Computed values

| compound | method | remark | activation energy E_a (reference: reactants adsorbed separately) [eV] |
|---|---|---|---|
| *CH2CHCHCH + *O → *CH2CHCCH + *OH on Ru(10-15) | optB88-vdW//rev-vdW-DF2 | the same calculation in rev-vdW-DF2 missed its lab check | 1.53 |